Calculated properties

Crystal, System, Theory, Remark, Minimum bond distance r_min(Si–O) [Å], Largest bond length d(Si–O) [Å], Si(surface)-O(adsorbate) bond distance [Å]
dried a-SiO2 slab with a free OH coverage of 1.4 nm⁻² and strained Si exposed at the surface, "surface Si atom (bonded to 4 O, and to O of the adsorbate; 1.5 Å below the adsorbate-free surface's top heavy atom) beside intact adsorbed EtOH, coverage 0.69 × 10¹⁴ cm⁻²", r²SCAN+rVV10, "one small patch, and a learned potential made the glass; the surface is metastable, as it has a lower form", 1.68, 1.74, 1.83